{"formula": "methyl-functionalized amorphous SiO2 (model of SiOCH) with 2.8 Si-CH3/nm² and 1.4 OH/nm²", "case": "full inhibitor layer of (dimethylamino)dimethyl(3,3,3-trifluoropropyl)silane (bound by SiMe2(C2H4CF3)(NMe2) + H* → SiC5H10F3* + C2H7N), 1.45 nm² cell, 0.7 molecules per nm²", "xc": "r2SCAN+rVV10", "remark": "another form might fill its gaps; one patch of a glass that a learned potential made; the slab may have a lower form", "highest occupied state of the slab referenced to the vacuum level [eV]": -7.08, "E_CBM − E_vac of the slab [eV]": -1.15}
{"formula": "CH3CH(CH3)CHC(CH3)CH3* on Ru(10-15)", "xc": "RPBE//rev-vdW-DF2", "remark": "the same calculation in rev-vdW-DF2 missed its lab check", "adsorption energy ΔE_ads (exothermic negative) [eV]": -0.34, "formation energy with CH4(g) and H2(g) as reference states [eV]": 5.64}
{"formula": "a-HfO2 with an OH site density of 6.7 sites/nm²", "case": "reaction O-H* + Ru(EtCp)2 → O-Ru(EtCp)* + EtCpH (Ru(EtCp)2 = bis(ethylcyclopentadienyl)ruthenium) at a full inhibitor layer of butanethiol (bound by BuSH + OH* → C4H9S* + H2O; 3.3 per nm²), less one molecule per cell,, 1.19 nm² cell", "xc": "HSE06-D3(BJ)//r2SCAN+rVV10", "remark": "not checked against measurements; one patch of a glass that a learned potential made", "reaction energy from the separated reactants to the adsorbed products [eV]": 0.46, "ΔEr for non-interacting reactants going to non-interacting products [eV]": 2.01}
{"formula": "gaseous Ni(allyl)(hfac)", "case": "hfac: hexafluoroacetylacetonato", "xc": "PBE0-D3(BJ)", "dipole moment [D]": 2.65, "energy of the highest occupied molecular orbital [eV]": -7.26, "calculated HOMO–LUMO gap [eV]": 4.75, "zero-point vibrational energy (ZPVE) [kJ mol⁻¹]": 365.8, "absolute entropy at 298 K (standard state) [J/(mol K)]": 538, "harmonic frequency of the mode with the highest IR intensity [cm-1]": 1197}